Relaxed structures from a DFT study of a Si vacancy near the interface of SiO2 on Si(001) (model 3)

They can include metastable forms and reference structures, such as a clean host or a free molecule. Learned potentials proposed many of the starting structures, and made any amorphous part.

A periodic cell (H6O69Si132, charge +2), relaxed in r2SCAN:
207
Lattice="10.8886 0 0 0 10.8886 0 0.5359 0.1607 30.0152" pbc="T T T"
O 2.806 8.177 0.192
O 8.326 2.681 0.295
Si 4.404 4.1 0.625
Si 1.647 7.083 0.611
Si 3.931 9.3 0.642
Si 1.267 1.291 0.718
Si 9.133 9.097 0.747
Si 7.245 1.543 0.79
Si 9.438 3.764 0.849
Si 7.442 7.365 0.79
Si 2.822 5.402 1.89
Si 2.809 0.025 1.992
Si 8.313 5.508 2.009
Si 0.079 8.2 2
Si 5.573 8.193 1.994
Si 5.663 2.76 2.086
Si 8.299 10.829 2.146
Si 0.049 2.613 2.221
Si 4.211 6.751 3.314
Si 4.215 1.373 3.353
Si 1.489 4.082 3.364
Si 6.971 4.148 3.43
Si 9.706 6.784 3.411
Si 1.446 9.558 3.373
Si 6.837 9.555 3.455
Si 9.622 1.267 3.556
Si 2.838 8.157 4.708
Si 5.521 0.037 4.816
Si 2.853 2.726 4.75
Si 8.276 2.731 4.828
Si 0.156 5.431 4.792
Si 5.549 5.447 4.792
Si 8.277 8.154 4.757
Si 0.138 10.834 4.875
Si 1.499 1.366 6.144
Si 1.512 6.804 6.127
Si 6.913 6.816 6.136
Si 4.162 9.534 6.128
Si 6.9 1.378 6.175
Si 4.211 4.057 6.152
Si 9.668 4.079 6.154
Si 9.629 9.483 6.175
Si 0.134 2.714 7.527
Si 2.865 5.447 7.52
Si 8.273 5.437 7.507
Si 0.136 8.133 7.535
Si 5.536 8.181 7.504
Si 2.839 10.907 7.547
Si 8.269 10.88 7.528
Si 5.55 2.7 7.578
Si 9.646 1.354 8.874
Si 1.511 4.07 8.867
Si 6.917 4.092 8.894
Si 4.213 6.814 8.896
Si 9.636 6.78 8.869
Si 1.495 9.52 8.883
Si 6.877 9.537 8.878
Si 4.189 1.351 8.975
Si 8.271 2.711 10.249
Si 11.011 5.398 10.212
Si 8.242 8.153 10.204
Si 11.023 10.883 10.236
Si 2.872 2.808 10.339
Si 5.579 5.466 10.289
Si 2.853 8.167 10.295
Si 5.518 10.81 10.353
Si 9.57 9.542 11.51
Si 1.545 1.324 11.584
Si 6.831 1.42 11.604
Si 9.697 4.032 11.582
Si 1.416 6.806 11.558
Si 6.973 6.781 11.649
Si 4.186 4.275 11.766
Si 4.237 9.364 11.813
Si 10.87 8.128 12.84
Si 11.071 2.668 12.929
Si 8.204 10.886 12.853
Si 8.377 5.408 12.954
Si 2.864 10.878 13.034
Si 5.539 2.816 13.058
Si 2.766 5.736 13.167
Si 5.665 7.878 13.306
Si 9.605 1.296 14.148
Si 1.41 9.38 14.136
Si 1.508 4.085 14.274
Si 6.959 9.541 14.317
Si 4.208 1.404 14.431
Si 6.976 4.191 14.367
Si 9.66 6.794 14.377
Si 2.81 7.706 15.027
Si 5.793 6.099 15.314
Si 10.937 10.739 15.486
Si 8.341 2.658 15.608
Si 3.071 3.03 15.744
Si 11.011 5.328 15.673
Si 8.346 8.249 15.703
Si 5.558 10.834 15.709
O 1.132 0.915 16.101
Si 3.999 9.212 16.503
Si 4.267 4.831 16.609
Si 1.772 6.523 16.815
Si 10.084 3.581 16.888
Si 7.204 1.136 17.003
Si 9.431 9.813 17.021
H 2.8 9.966 16.982
O 2.396 2.68 17.243
Si 6.966 7.124 17.22
Si 0.9 2.019 17.275
O 3.052 5.651 17.365
O 8.332 10.936 17.507
O 5.334 4.277 17.702
O 1.111 7.339 18.059
O 6.692 2.045 18.26
H 9.724 3.933 18.272
Si 5.323 8.452 18.266
O 10.002 9.059 18.349
O 0.437 1.198 18.583
Si 6.301 3.539 18.771
O 9.636 6.46 18.916
Si 10.691 7.709 18.949
O 7.623 4.47 18.973
O 5.773 9.856 19.01
Si 8.059 6.041 19.13
O 4.755 7.468 19.452
Si 10.925 1.205 20.155
O 5.509 3.393 20.15
O 9.321 1.073 20.411
O 11.178 8.098 20.437
Si 5.591 10.419 20.536
O 4.731 0.887 20.578
O 0.544 2.612 20.733
O 7.765 6.416 20.691
O 0.728 10.766 20.788
Si 4.652 2.412 21.113
O 3.119 2.858 21.087
Si 4.539 7.683 21.058
O 7.047 10.731 21.135
O 1.561 4.963 21.411
O 3.037 7.232 21.433
O 4.818 9.254 21.366
Si 10.98 9.4 21.395
Si 8.573 0.129 21.514
Si 1.674 3.341 21.623
O 9.379 9.613 21.572
O 5.546 6.777 21.931
Si 7.03 6.178 22.133
Si 2.344 6.061 22.308
O 6.99 4.607 22.549
O 5.3 2.548 22.589
O 0.791 9.146 22.817
O 8.656 0.837 22.957
O 1.372 2.885 23.138
O 3.5 5.228 23.083
O 7.725 6.986 23.353
Si 6.24 3.51 23.493
O 1.406 6.692 23.455
H 1.871 3.273 23.865
Si 0.688 8.036 23.982
O 7.25 2.563 24.325
O 10.051 7.676 24.28
Si 8.09 1.183 24.421
O 5.354 4.3 24.6
Si 3.951 5.089 24.62
Si 8.588 7.209 24.703
O 7.172 10.823 24.943
O 2.773 4.202 25.317
O 4.104 6.537 25.314
O 1.357 8.601 25.324
O 9.353 1.436 25.409
O 8.677 5.804 25.528
O 7.982 8.38 25.659
O 5.454 8.814 25.732
Si 6.895 9.554 25.919
H 2.845 10.572 25.907
O 0.775 2.677 26.148
Si 4.569 7.629 26.414
Si 2.164 9.401 26.467
Si 10.16 2.206 26.571
Si 2.053 3.55 26.606
O 9.354 3.572 26.953
Si 8.966 5.152 26.979
O 3.269 8.349 27.067
O 3.127 2.591 27.343
O 5.306 4.125 27.427
O 6.94 10.154 27.441
O 5.429 6.809 27.536
O 1.648 4.746 27.614
O 1.131 9.914 27.618
O 10.19 5.985 27.684
O 10.33 1.135 27.797
O 5.383 1.419 27.771
O 7.626 5.315 27.872
Si 4.576 2.795 28.015
Si 6.038 5.419 28.1
Si 6.163 0.198 28.501
Si 0.579 5.496 28.553
Si 11.014 10.759 28.555
O 9.908 9.742 29.201
O 1.367 6.698 29.312
O 5.112 10.161 29.332
H 7.677 7.278 29.378
O 7.217 0.889 29.52
O 4.417 3.094 29.612
O 10.905 4.437 29.639
O 5.761 5.344 29.716
H 2.357 2.413 29.779
O 0.901 0.39 29.883

A periodic cell (H6O69Si132, charge +2), relaxed in r2SCAN:
207
Lattice="10.8886 0 0 0 10.8886 0 0.5359 0.1607 30.0152" pbc="T T T"
O 2.824 8.166 0.178
O 8.334 2.677 0.27
Si 4.407 4.087 0.624
Si 1.664 7.075 0.609
Si 3.944 9.289 0.637
Si 1.287 1.262 0.718
Si 9.143 9.078 0.743
Si 7.255 1.537 0.775
Si 9.449 3.752 0.837
Si 7.454 7.35 0.777
Si 2.829 5.385 1.863
Si 8.328 5.493 1.982
Si 0.094 8.185 1.977
Si 5.586 8.177 1.972
Si 2.832 10.898 1.981
Si 5.677 2.747 2.061
Si 8.305 10.818 2.114
Si 0.056 2.594 2.196
Si 4.232 1.361 3.334
Si 1.501 4.061 3.337
Si 4.223 6.725 3.287
Si 6.984 4.135 3.407
Si 9.72 6.768 3.386
Si 1.458 9.542 3.355
Si 6.852 9.542 3.431
Si 9.634 1.242 3.533
Si 2.862 2.705 4.713
Si 0.17 5.412 4.75
Si 2.853 8.129 4.655
Si 8.292 8.138 4.717
Si 8.289 2.711 4.78
Si 5.559 5.421 4.756
Si 0.149 10.816 4.84
Si 5.533 10.908 4.783
Si 1.509 1.346 6.11
Si 6.918 1.364 6.137
Si 4.215 4.034 6.122
Si 9.686 4.053 6.104
Si 1.523 6.787 6.085
Si 6.925 6.798 6.092
Si 4.175 9.497 6.076
Si 9.638 9.47 6.146
Si 8.294 5.419 7.438
Si 0.137 2.691 7.478
Si 5.554 2.672 7.533
Si 2.863 5.424 7.464
Si 0.152 8.12 7.484
Si 5.556 8.16 7.45
Si 2.847 10.854 7.473
Si 8.278 10.869 7.484
Si 9.654 1.336 8.839
Si 1.511 4.045 8.813
Si 6.964 4.061 8.821
Si 9.667 6.741 8.806
Si 4.214 6.802 8.829
Si 1.5 9.51 8.846
Si 6.889 9.518 8.835
Si 4.202 1.263 8.892
Si 8.288 8.156 10.136
Si 2.87 2.7 10.195
Si 8.277 2.692 10.21
Si 5.577 5.434 10.184
Si 11.016 5.379 10.165
Si 2.86 8.14 10.236
Si 11.022 10.863 10.196
Si 5.526 10.764 10.32
Si 1.525 1.325 11.532
Si 9.674 4.047 11.543
Si 4.235 4.081 11.547
Si 7.057 6.699 11.46
Si 1.465 6.752 11.507
Si 9.628 9.492 11.505
Si 6.847 1.375 11.56
Si 4.201 9.351 11.793
Si 10.96 8.093 12.83
Si 8.219 10.858 12.794
Si 11.082 2.708 12.902
Si 2.947 5.53 12.856
Si 5.556 2.777 12.993
Si 8.337 5.44 12.951
Si 2.845 10.902 13.003
Si 4.358 7.219 13.892
Si 9.551 1.345 14.108
Si 1.598 4.119 14.221
Si 1.38 9.463 14.152
Si 6.925 4.201 14.342
Si 9.674 6.81 14.33
Si 6.948 9.597 14.322
Si 4.191 1.433 14.394
Si 2.856 8.222 15.439
Si 10.854 10.785 15.417
Si 5.726 5.967 15.45
Si 8.353 2.747 15.561
Si 11.105 5.412 15.583
Si 8.232 8.182 15.624
Si 5.555 10.91 15.678
Si 3.054 3.015 15.759
O 1.059 0.886 16.125
Si 4.218 4.762 16.734
Si 10.129 3.673 16.798
Si 1.796 6.615 16.833
Si 7.247 1.212 16.948
Si 3.99 9.638 16.9
Si 9.359 9.814 16.935
O 2.353 2.639 17.24
Si 6.896 7.131 17.249
Si 0.838 2.027 17.263
O 3.008 5.663 17.387
O 8.329 10.976 17.453
H 3.071 10.584 17.59
O 5.188 4.214 17.909
O 1.063 7.328 18.095
O 6.678 2.037 18.227
H 9.747 4.068 18.162
O 9.908 9.008 18.234
Si 5.38 8.553 18.394
O 11.196 1.246 18.567
Si 6.297 3.496 18.835
O 7.613 4.451 18.924
O 9.581 6.453 18.914
Si 10.619 7.71 18.929
Si 8.014 6.023 19.138
O 6.004 9.841 19.211
O 4.783 7.522 19.52
Si 10.886 1.252 20.161
O 5.66 3.291 20.278
O 11.083 8.148 20.404
O 9.292 1.153 20.486
O 4.7 0.851 20.653
O 0.585 2.639 20.704
O 7.725 6.357 20.703
Si 5.644 10.435 20.694
O 0.686 10.794 20.755
O 3.166 2.912 21.044
Si 4.557 7.693 21.133
Si 4.669 2.384 21.183
O 1.573 4.982 21.411
Si 10.938 9.437 21.385
O 7.024 10.875 21.377
O 3.042 7.256 21.468
O 4.864 9.25 21.486
Si 8.587 0.214 21.624
Si 1.713 3.361 21.604
O 9.345 9.671 21.596
O 5.544 6.748 21.983
Si 7.025 6.137 22.168
Si 2.342 6.075 22.327
O 6.979 4.57 22.593
O 5.244 2.528 22.686
O 0.782 9.156 22.78
O 8.777 0.896 23.064
O 1.43 2.866 23.108
O 3.491 5.236 23.101
O 7.759 6.958 23.351
O 1.383 6.707 23.453
Si 6.22 3.493 23.555
H 1.906 3.254 23.85
Si 0.687 8.068 23.972
O 10.051 7.728 24.292
O 7.232 2.548 24.383
Si 8.098 1.185 24.497
O 5.347 4.322 24.64
Si 3.933 5.093 24.643
Si 8.604 7.206 24.712
O 7.175 10.797 24.931
O 2.756 4.186 25.309
O 4.066 6.542 25.331
O 1.387 8.653 25.284
O 9.313 1.422 25.536
O 8.724 5.8 25.528
O 7.961 8.354 25.664
O 5.44 8.807 25.729
Si 6.884 9.538 25.92
H 2.869 10.605 25.925
O 0.763 2.669 26.162
Si 4.549 7.634 26.427
Si 2.17 9.433 26.461
Si 10.161 2.217 26.647
Si 2.043 3.545 26.61
O 9.366 3.593 27.003
Si 8.975 5.171 26.999
O 3.254 8.367 27.072
O 3.125 2.593 27.34
O 5.304 4.122 27.427
O 6.936 10.149 27.432
O 5.406 6.809 27.544
O 1.641 4.757 27.596
O 1.112 9.933 27.589
O 10.188 6.009 27.711
O 5.381 1.414 27.756
O 10.361 1.173 27.885
O 7.614 5.342 27.851
Si 4.576 2.79 28.013
Si 6.028 5.421 28.101
Si 6.163 0.197 28.495
Si 0.587 5.502 28.558
Si 11.025 10.75 28.58
O 9.911 9.726 29.193
O 1.385 6.698 29.305
O 5.115 10.159 29.325
H 7.691 7.271 29.364
O 7.223 0.89 29.499
O 4.417 3.082 29.607
O 10.927 4.427 29.633
H 2.353 2.366 29.747
O 5.766 5.334 29.714
O 0.937 0.318 29.914

A periodic cell (H6O69Si132, charge +1, net moment 1 μB), relaxed in r2SCAN:
207
Lattice="10.8886 0 0 0 10.8886 0 0.5359 0.1607 30.0152" pbc="T T T"
O 2.814 8.157 0.172
O 8.323 2.67 0.264
Si 4.4 4.082 0.631
Si 1.656 7.067 0.616
Si 3.934 9.28 0.64
Si 1.28 1.26 0.728
Si 9.137 9.074 0.749
Si 7.247 1.531 0.782
Si 9.437 3.744 0.839
Si 7.447 7.348 0.781
Si 2.818 5.376 1.862
Si 8.319 5.486 1.98
Si 0.086 8.176 1.978
Si 5.574 8.169 1.972
Si 2.822 10.888 1.983
Si 5.669 2.739 2.062
Si 8.295 10.812 2.115
Si 0.039 2.587 2.198
Si 4.222 1.351 3.339
Si 1.489 4.053 3.34
Si 4.213 6.715 3.292
Si 6.976 4.127 3.411
Si 9.709 6.76 3.388
Si 1.448 9.532 3.362
Si 6.84 9.532 3.432
Si 9.625 1.232 3.541
Si 2.85 2.696 4.715
Si 2.843 8.117 4.657
Si 8.277 8.13 4.715
Si 8.278 2.702 4.782
Si 0.157 5.403 4.751
Si 5.548 5.408 4.757
Si 0.137 10.807 4.844
Si 5.523 10.897 4.785
Si 1.499 1.336 6.117
Si 6.908 1.353 6.14
Si 4.204 4.019 6.127
Si 9.675 4.043 6.109
Si 1.51 6.777 6.09
Si 6.913 6.786 6.094
Si 4.164 9.485 6.081
Si 9.623 9.457 6.147
Si 8.278 5.408 7.439
Si 5.54 2.65 7.538
Si 11.014 2.681 7.481
Si 2.852 5.412 7.464
Si 5.546 8.148 7.454
Si 11.021 8.112 7.481
Si 2.834 10.843 7.476
Si 8.267 10.859 7.488
Si 9.644 1.325 8.846
Si 1.502 4.032 8.817
Si 6.953 4.04 8.822
Si 9.651 6.729 8.808
Si 4.199 6.79 8.831
Si 1.483 9.495 8.847
Si 6.877 9.508 8.843
Si 4.197 1.234 8.907
Si 8.282 8.155 10.144
Si 2.865 2.683 10.193
Si 8.263 2.675 10.22
Si 5.558 5.411 10.179
Si 11.001 5.371 10.16
Si 2.84 8.133 10.234
Si 11.011 10.852 10.203
Si 5.513 10.729 10.349
Si 7.067 6.653 11.433
Si 1.524 1.313 11.536
Si 9.672 4.033 11.542
Si 1.449 6.738 11.503
Si 9.611 9.494 11.526
Si 6.846 1.349 11.578
Si 4.221 4.062 11.554
Si 4.194 9.277 11.827
Si 10.953 8.087 12.834
Si 8.208 10.846 12.844
Si 11.088 2.706 12.906
Si 2.936 5.527 12.855
Si 5.552 2.764 12.995
Si 8.341 5.434 12.962
Si 2.85 10.884 13.003
Si 4.352 7.245 13.82
Si 9.57 1.35 14.107
Si 1.598 4.117 14.217
Si 1.371 9.465 14.156
Si 6.924 4.192 14.342
Si 9.662 6.822 14.344
Si 6.892 9.551 14.293
Si 4.196 1.416 14.402
Si 5.719 5.983 15.413
Si 2.862 8.215 15.418
Si 10.86 10.799 15.43
Si 8.353 2.734 15.568
Si 11.104 5.413 15.577
Si 3.06 3.016 15.745
Si 8.262 8.23 15.652
Si 5.579 10.919 15.696
O 1.079 0.911 16.111
Si 4.229 4.769 16.696
Si 10.127 3.678 16.794
Si 1.806 6.613 16.819
Si 3.991 9.636 16.879
Si 9.384 9.816 16.944
Si 7.246 1.198 16.961
O 2.362 2.66 17.238
Si 6.898 7.138 17.218
Si 0.849 2.044 17.252
O 3.021 5.66 17.373
O 8.334 10.966 17.471
H 3.053 10.551 17.586
O 5.217 4.216 17.861
O 1.078 7.315 18.095
H 9.754 4.077 18.161
O 6.712 2.044 18.251
O 9.966 9.051 18.267
Si 5.377 8.542 18.368
O 0.333 1.257 18.564
Si 6.307 3.509 18.816
O 7.617 4.47 18.937
O 9.58 6.481 18.91
Si 10.639 7.722 18.924
Si 8.01 6.049 19.117
O 6.003 9.828 19.197
O 4.781 7.52 19.513
Si 10.892 1.245 20.149
O 5.633 3.318 20.251
O 11.108 8.131 20.413
O 9.298 1.139 20.474
O 4.715 0.856 20.634
O 0.573 2.63 20.721
O 7.723 6.383 20.692
Si 5.646 10.43 20.671
O 0.694 10.788 20.75
O 3.158 2.896 21.045
Si 4.557 7.697 21.119
Si 4.671 2.39 21.157
O 1.576 4.976 21.407
Si 10.949 9.428 21.376
O 7.028 10.858 21.365
O 3.043 7.256 21.465
O 4.856 9.256 21.474
Si 8.591 0.199 21.606
Si 1.709 3.354 21.604
O 9.354 9.659 21.588
O 5.54 6.757 21.982
Si 7.026 6.149 22.151
Si 2.342 6.073 22.318
O 6.982 4.58 22.578
O 5.252 2.534 22.661
O 0.785 9.16 22.782
O 8.774 0.881 23.051
O 1.43 2.872 23.115
O 3.489 5.234 23.098
O 7.756 6.96 23.347
O 1.381 6.703 23.445
Si 6.224 3.497 23.533
H 1.914 3.265 23.849
Si 0.687 8.065 23.965
O 10.051 7.725 24.288
O 7.236 2.548 24.36
Si 8.098 1.182 24.48
O 5.349 4.316 24.626
Si 3.936 5.089 24.636
Si 8.602 7.206 24.706
O 7.171 10.8 24.929
O 2.761 4.184 25.31
O 4.071 6.537 25.327
O 1.387 8.642 25.282
O 9.313 1.423 25.519
O 8.721 5.802 25.526
O 7.963 8.358 25.658
O 5.441 8.803 25.728
Si 6.883 9.54 25.919
H 2.867 10.594 25.926
O 0.764 2.666 26.157
Si 4.551 7.628 26.426
Si 2.166 9.423 26.461
Si 10.159 2.212 26.637
Si 2.043 3.542 26.609
O 9.364 3.588 26.989
Si 8.973 5.167 26.994
O 3.253 8.358 27.068
O 3.123 2.588 27.338
O 5.302 4.115 27.423
O 6.932 10.148 27.43
O 5.406 6.802 27.541
O 1.637 4.752 27.594
O 1.106 9.924 27.585
O 10.187 6.002 27.706
O 5.374 1.406 27.756
O 7.611 5.333 27.845
O 10.354 1.161 27.868
Si 4.574 2.784 28.015
Si 6.026 5.412 28.103
Si 6.156 0.19 28.5
Si 0.581 5.492 28.561
Si 11.021 10.745 28.578
O 9.91 9.723 29.195
O 1.377 6.688 29.307
O 5.108 10.148 29.323
H 7.686 7.271 29.366
O 7.215 0.884 29.501
O 4.416 3.078 29.605
O 10.914 4.413 29.627
O 5.762 5.325 29.713
H 2.352 2.372 29.768
O 0.94 0.325 29.899

A periodic cell (H6O69Si132, net moment 2 μB), relaxed in r2SCAN:
207
Lattice="10.8886 0 0 0 10.8886 0 0.5359 0.1607 30.0152" pbc="T T T"
O 2.824 8.147 0.171
O 8.332 2.66 0.267
Si 4.41 4.075 0.641
Si 1.666 7.058 0.627
Si 3.943 9.268 0.649
Si 1.293 1.252 0.737
Si 7.255 1.522 0.793
Si 9.445 3.734 0.849
Si 7.462 7.337 0.788
Si 9.149 9.066 0.757
Si 2.828 5.366 1.87
Si 8.33 5.475 1.99
Si 0.096 8.166 1.986
Si 5.586 8.155 1.974
Si 2.831 10.876 1.991
Si 5.678 2.731 2.071
Si 8.303 10.801 2.121
Si 0.048 2.574 2.204
Si 4.233 1.34 3.348
Si 1.5 4.04 3.349
Si 4.228 6.702 3.3
Si 6.988 4.115 3.423
Si 9.721 6.748 3.398
Si 1.459 9.519 3.374
Si 6.851 9.516 3.438
Si 9.635 1.219 3.549
Si 2.862 2.685 4.724
Si 2.857 8.104 4.663
Si 8.287 8.117 4.725
Si 8.29 2.686 4.79
Si 0.169 5.389 4.758
Si 5.559 5.396 4.768
Si 5.534 10.879 4.788
Si 0.146 10.794 4.853
Si 1.51 1.324 6.126
Si 6.917 1.331 6.145
Si 4.219 4.003 6.141
Si 9.683 4.032 6.117
Si 1.529 6.763 6.094
Si 6.925 6.773 6.108
Si 4.176 9.471 6.092
Si 9.637 9.441 6.16
Si 8.291 5.391 7.447
Si 5.559 2.626 7.542
Si 0.136 2.668 7.485
Si 2.869 5.402 7.475
Si 0.151 8.09 7.483
Si 5.555 8.136 7.467
Si 2.844 10.831 7.486
Si 8.275 10.84 7.498
Si 1.51 4.024 8.822
Si 6.946 4.032 8.826
Si 9.658 6.732 8.812
Si 4.207 1.22 8.921
Si 9.649 1.316 8.852
Si 4.214 6.774 8.852
Si 1.492 9.482 8.857
Si 6.891 9.489 8.863
Si 8.281 8.108 10.147
Si 2.875 2.678 10.2
Si 8.273 2.672 10.216
Si 5.6 5.408 10.179
Si 11.005 5.36 10.156
Si 2.855 8.128 10.245
Si 11.012 10.841 10.207
Si 5.518 10.708 10.366
Si 1.532 1.302 11.54
Si 4.23 4.08 11.543
Si 1.446 6.736 11.499
Si 6.978 6.738 11.517
Si 9.594 9.481 11.514
Si 6.847 1.349 11.575
Si 9.679 4.028 11.552
Si 4.199 9.257 11.875
Si 10.945 8.088 12.828
Si 8.196 10.836 12.844
Si 11.094 2.698 12.889
Si 8.338 5.433 12.911
Si 2.949 5.545 12.853
Si 5.549 2.771 12.988
Si 2.849 10.877 13.005
Si 4.347 7.311 13.805
Si 9.558 1.358 14.096
Si 1.594 4.129 14.199
Si 1.348 9.475 14.155
Si 6.925 4.216 14.317
Si 9.639 6.814 14.321
Si 6.846 9.557 14.292
Si 4.185 1.428 14.396
Si 5.705 6.004 15.381
Si 2.842 8.233 15.418
Si 10.838 10.81 15.421
Si 8.335 2.745 15.55
Si 11.095 5.424 15.559
Si 8.244 8.236 15.629
Si 3.05 3.033 15.731
Si 5.56 10.938 15.705
O 1.067 0.904 16.12
Si 4.223 4.788 16.67
Si 10.114 3.686 16.77
Si 1.798 6.622 16.802
Si 3.97 9.649 16.886
Si 9.362 9.821 16.925
Si 7.235 1.21 16.95
Si 0.838 2.056 17.236
O 2.349 2.672 17.226
Si 6.886 7.144 17.2
O 3.016 5.674 17.363
O 8.317 10.973 17.47
H 3.05 10.556 17.628
O 5.212 4.232 17.84
H 9.743 4.082 18.141
O 1.067 7.312 18.09
O 6.708 2.055 18.251
O 9.951 9.057 18.252
Si 5.371 8.544 18.354
O 11.217 1.288 18.567
Si 6.293 3.523 18.797
O 7.602 4.481 18.943
O 9.568 6.487 18.906
Si 10.626 7.727 18.904
Si 7.994 6.062 19.101
O 6.004 9.824 19.199
O 4.784 7.523 19.513
Si 10.88 1.256 20.143
O 5.607 3.333 20.232
O 11.097 8.137 20.397
O 9.285 1.144 20.472
O 4.711 0.86 20.625
O 0.553 2.632 20.746
O 7.715 6.397 20.685
Si 5.641 10.432 20.663
O 0.679 10.796 20.743
Si 4.664 2.394 21.143
O 3.144 2.886 21.058
Si 4.557 7.703 21.114
O 1.573 4.976 21.411
Si 10.937 9.431 21.358
O 7.017 10.864 21.371
O 3.045 7.257 21.465
O 4.847 9.264 21.474
Si 8.582 0.2 21.6
Si 1.699 3.354 21.614
O 9.343 9.659 21.58
O 5.54 6.77 21.991
Si 7.025 6.158 22.142
Si 2.343 6.075 22.315
O 5.256 2.537 22.646
O 6.98 4.588 22.572
O 0.776 9.162 22.765
O 8.774 0.874 23.049
O 1.424 2.886 23.131
O 3.486 5.235 23.099
O 7.764 6.959 23.344
O 1.38 6.709 23.442
Si 6.225 3.499 23.52
H 1.916 3.28 23.859
Si 0.689 8.074 23.953
O 7.237 2.549 24.348
O 10.055 7.735 24.293
Si 8.099 1.183 24.476
O 5.35 4.31 24.619
Si 3.939 5.088 24.635
Si 8.607 7.208 24.703
O 7.172 10.803 24.933
O 2.764 4.187 25.315
O 4.081 6.536 25.324
O 1.4 8.659 25.262
O 9.316 1.428 25.513
O 8.732 5.806 25.525
O 7.962 8.359 25.655
O 5.442 8.804 25.734
Si 6.885 9.542 25.923
H 2.88 10.596 25.935
O 0.769 2.663 26.161
Si 4.554 7.625 26.428
Si 2.17 9.424 26.457
Si 10.162 2.21 26.637
Si 2.048 3.54 26.615
O 9.368 3.588 26.984
Si 8.98 5.168 26.995
O 3.25 8.351 27.062
O 3.131 2.585 27.337
O 5.309 4.11 27.421
O 6.938 10.147 27.433
O 5.407 6.796 27.542
O 1.64 4.748 27.598
O 1.102 9.921 27.572
O 10.195 5.999 27.708
O 5.378 1.399 27.758
O 7.613 5.333 27.836
O 10.353 1.154 27.862
Si 4.581 2.78 28.019
Si 6.03 5.407 28.106
Si 6.16 0.185 28.509
Si 0.585 5.486 28.572
Si 11.025 10.741 28.579
O 9.92 9.718 29.198
O 1.385 6.68 29.314
O 5.114 10.139 29.325
H 7.706 7.259 29.371
O 7.221 0.883 29.503
O 4.426 3.076 29.606
O 10.914 4.402 29.625
O 5.77 5.317 29.713
H 2.369 2.366 29.781
O 0.958 0.326 29.885
